Simulation summary

formula; space group; functional; bulk modulus B0 [GPa]
BiInLi2; Fm-3m, #225; r²SCAN+rVV10; 35
MnO4V; Cmcm, #63; r²SCAN+U; 104
C16MgTa8Zr7; P-1, #2; r2SCAN; 274
MnO6Ti2; P42/mnm, #136; r²SCAN+U; 236